{"compound": "monoclinic Li3Mg2NpO6", "space_group": "C2/m", "method": "r²SCAN", "electron mass (at 3° from a) [m_e]": 5.6, "electron mass (along b) [m_e]": 7.0}
{"compound": "Y3BSe2", "space_group": "Fddd", "method": "r²SCAN", "plasma frequency [eV]": 0.93, "rms Fermi velocity [×10⁵ m/s]": 2.26, "resistivity times mean free path [×10⁻¹⁶ Ω m²]": 178, "lowest plasma frequency [eV]": 0.87, "highest plasma frequency [eV]": 0.99, "resistivity times mean free path along best axis [×10⁻¹⁶ Ω m²]": 170}
{"compound": "Hf6Pd7Al16", "space_group": "Fm-3m", "method": "r²SCAN", "unscreened plasma energy of free electrons [eV]": 2.90, "sunlight absorbed by an opaque piece [%]": 46, "daylight through a 10 nm film [%]": 18, "mean interband ε2 from 800 to 2500 nm": 26}
{"compound": "hexagonal K2Mo3As3", "space_group": "P-6m2", "method": "r2SCAN+rVV10", "states at the Fermi level per eV per atom of its element (Mo 4d)": 0.56, "states at the Fermi level per eV per atom of its element (As 4s)": 0.008, "states at the Fermi level per eV per atom of its element (As 4p)": 0.33}